{"compound": "4H-silicon carbide", "system": "C–O complex (C(i)–O(i)), total spin moment of 1 μB in the +1 charge state and 0 μB in the 0 charge state", "method": "DFT-r2SCAN", "remark": "such barriers missed their lab check, and real ones can be far lower", "Marcus barrier for hole capture in charge state 0 [eV]": 0.30}